First-principles data

At the r2SCAN on HSE06 geometries level, Cu on In's site in bixbyite In2O3 [Ia-3] (charge +1, spin 3/2, on the In site with 6 O at a mean 2.18 Å, about C1 symmetry, nucleus: In with 5 O at 2.09 to 2.18 Å, 3.49 Å from the atom with the most spin) (remark: the ground state is unsure; the isotropic part lacks core polarization) shows an isotropic ¹¹⁵In hyperfine coupling a of -82.2 MHz and an axial ¹¹⁵In hyperfine coupling b (A∥ = a + 2b) of 0.86 MHz.